Simulation summary

With r²SCAN+rVV10, we obtain for Si-Sr-Zr-O-N glass (cation ratio Si:Sr:Zr = 51:30:19, N/(N+O) = 0.19) (remark: a learned potential made the glass; this method failed its lab check; its conductivities tend to be low) a κAF at 100 K of 0.370 W/(m K), a κAF at 150 K of 0.483 W/(m K), a κAF at 200 K of 0.559 W/(m K), a κAF at 250 K of 0.613 W/(m K), a κAF at 400 K of 0.707 W/(m K) and a κAF at 500 K of 0.741 W/(m K).
With r²SCAN+rVV10, we obtain for amorphous Al51Si49 oxide (remark: a learned potential made the glass; this method failed its lab check; its conductivities tend to be low) a κAF at 600 K of 1.27 W/(m K).
Calculations on zirconium germanium tellurium oxide glass (Zr0.67Ge0.05Te0.28O2) with r²SCAN+rVV10 (remark: a learned potential made the glass; this method failed its lab check; its conductivities tend to be low) yield a κAF at 100 K of 0.401 W/(m K), a κAF at 150 K of 0.556 W/(m K), a κAF at 200 K of 0.666 W/(m K), a κAF at 250 K of 0.744 W/(m K), a κAF at 400 K of 0.869 W/(m K) and a κAF at 500 K of 0.907 W/(m K).
Calculations on LaNbHfOx glass (La:Nb:Hf = 38:34:28) with r²SCAN+rVV10 (remark: a learned potential made the glass; this method failed its lab check; its conductivities tend to be low) yield a κAF at 100 K of 0.386 W/(m K), a κAF at 150 K of 0.518 W/(m K), a κAF at 200 K of 0.616 W/(m K), a κAF at 250 K of 0.685 W/(m K), a κAF at 400 K of 0.797 W/(m K) and a κAF at 500 K of 0.832 W/(m K).
With r²SCAN+rVV10, we obtain for In-Sn-O glass (cation ratio In:Sn = 64:36) (remark: a learned potential made the glass; this method failed its lab check; its conductivities tend to be low) a κAF at 100 K of 0.439 W/(m K), a κAF at 150 K of 0.579 W/(m K), a κAF at 200 K of 0.676 W/(m K), a κAF at 250 K of 0.744 W/(m K), a κAF at 400 K of 0.848 W/(m K) and a κAF at 500 K of 0.879 W/(m K).
With r²SCAN+rVV10, we obtain for ZnSnAlGaOx glass (Zn:Sn:Al:Ga = 49:29:12:10) (remark: a learned potential made the glass; this method failed its lab check; its conductivities tend to be low) a κAF at 600 K of 0.881 W/(m K).
Calculations on amorphous Zr37La36Hf27 oxide with r²SCAN+rVV10 (remark: a learned potential made the glass; this method failed its lab check; its conductivities tend to be low) yield a κAF at 600 K of 0.941 W/(m K).
Calculations on amorphous Hf59La32Sr9 oxynitride with 30% N with r²SCAN+rVV10 (remark: a learned potential made the glass; this method failed its lab check; its conductivities tend to be low) yield a κAF at 100 K of 0.394 W/(m K), a κAF at 150 K of 0.518 W/(m K), a κAF at 200 K of 0.607 W/(m K), a κAF at 250 K of 0.669 W/(m K), a κAF at 400 K of 0.766 W/(m K) and a κAF at 500 K of 0.796 W/(m K).
Calculations on amorphous Al79Zr21 oxynitride with 25% N with r²SCAN+rVV10 (remark: a learned potential made the glass; this method failed its lab check; its conductivities tend to be low) yield a κAF at 600 K of 1.56 W/(m K).
With r²SCAN+rVV10, we obtain for C:H glass (27 at.% H, ρ = 2.692 g/cm³) (remark: a learned potential made the glass; the glass is under strong stress; this method failed its lab check; its conductivities tend to be low) a κAF at 100 K of 0.435 W/(m K), a κAF at 150 K of 0.819 W/(m K), a κAF at 200 K of 1.21 W/(m K), a κAF at 250 K of 1.57 W/(m K), a κAF at 400 K of 2.36 W/(m K) and a κAF at 500 K of 2.69 W/(m K).
Calculations on silicon yttrium oxide glass (Y/(Si+Y) = 0.23) with r²SCAN+rVV10 (remark: a learned potential made the glass; this method failed its lab check; its conductivities tend to be low) yield a κAF at 600 K of 0.880 W/(m K).
With r²SCAN+rVV10, we obtain for Si-Al-O-N glass (cation ratio Si:Al = 53:47, N/(N+O) = 0.25) (remark: a learned potential made the glass; this method failed its lab check; its conductivities tend to be low) a κAF at 600 K of 1.45 W/(m K).
With r²SCAN+rVV10, we obtain for SiAlLiBaOx glass (Si:Al:Li:Ba = 47:29:17:7) (remark: a learned potential made the glass; this method failed its lab check; its conductivities tend to be low) a κAF at 100 K of 0.435 W/(m K), a κAF at 150 K of 0.626 W/(m K), a κAF at 200 K of 0.761 W/(m K), a κAF at 250 K of 0.858 W/(m K), a κAF at 400 K of 1.03 W/(m K) and a κAF at 500 K of 1.08 W/(m K).
With r²SCAN+rVV10, we obtain for Si-Hf-Al-O-N glass (cation ratio Si:Hf:Al = 50:27:23, N/(N+O) = 0.5) (remark: a learned potential made the glass; this method failed its lab check; its conductivities tend to be low) a κAF at 600 K of 1.03 W/(m K).
With r²SCAN+rVV10, we obtain for In–Ge–Te glass (20 at.% In, 24 at.% Ge and 56 at.% Te) (remark: a learned potential made the glass; this method failed its lab check; its conductivities tend to be low) a κAF at 600 K of 0.156 W/(m K).
With r²SCAN+rVV10, we obtain for Ti-Zr-O glass (cation ratio Ti:Zr = 84:16) (remark: a learned potential made the glass; this method failed its lab check; its conductivities tend to be low) a κAF at 100 K of 0.532 W/(m K), a κAF at 150 K of 0.791 W/(m K), a κAF at 200 K of 0.981 W/(m K), a κAF at 250 K of 1.12 W/(m K), a κAF at 400 K of 1.33 W/(m K) and a κAF at 500 K of 1.40 W/(m K).
With r²SCAN+rVV10, we obtain for amorphous Ti67Zr20Ta13 oxide (remark: a learned potential made the glass; this method failed its lab check; its conductivities tend to be low) a κAF at 100 K of 0.463 W/(m K), a κAF at 150 K of 0.681 W/(m K), a κAF at 200 K of 0.842 W/(m K), a κAF at 250 K of 0.958 W/(m K), a κAF at 400 K of 1.15 W/(m K) and a κAF at 500 K of 1.21 W/(m K).
With r²SCAN+rVV10, we obtain for amorphous Zn75Sn25 oxide (remark: a learned potential made the glass; this method failed its lab check; its conductivities tend to be low) a κAF at 600 K of 0.869 W/(m K).
Calculations on NbTaHfOx glass (Nb:Ta:Hf = 54:37:9) with r²SCAN+rVV10 (remark: a learned potential made the glass; this method failed its lab check; its conductivities tend to be low) yield a κAF at 100 K of 0.362 W/(m K), a κAF at 150 K of 0.490 W/(m K), a κAF at 200 K of 0.581 W/(m K), a κAF at 250 K of 0.649 W/(m K), a κAF at 400 K of 0.763 W/(m K) and a κAF at 500 K of 0.801 W/(m K).
Calculations on Si-Ca-O-N glass (cation ratio Si:Ca = 89:11, N/(N+O) = 0.59) with r²SCAN+rVV10 (remark: a learned potential made the glass; this method failed its lab check; its conductivities tend to be low) yield a κAF at 600 K of 1.39 W/(m K).
With r²SCAN+rVV10, we obtain for HfBiSiOx glass (Hf:Bi:Si = 54:28:18) (remark: a learned potential made the glass; this method failed its lab check; its conductivities tend to be low) a κAF at 600 K of 0.753 W/(m K).
With r²SCAN+rVV10, we obtain for ZnMgZrOx glass (Zn:Mg:Zr = 74:15:11) (remark: a learned potential made the glass; this method failed its lab check; its conductivities tend to be low) a κAF at 600 K of 0.928 W/(m K).
Calculations on Si0.535C0.296N0.169:H glass (29 at.% H, ρ = 2.510 g/cm³) with r²SCAN+rVV10 (remark: a learned potential made the glass; this method failed its lab check; its conductivities tend to be low) yield a κAF at 600 K of 1.27 W/(m K).
With r²SCAN+rVV10, we obtain for amorphous Zn53Sn47 oxide (remark: a learned potential made the glass; this method failed its lab check; its conductivities tend to be low) a κAF at 600 K of 0.929 W/(m K).